Calculated properties

PBEsol predicts that LaNi₂B₂C (I4/mmm, tetragonal) has a density of states within about 0.2 eV of the Fermi level of 0.367 states/eV per atom.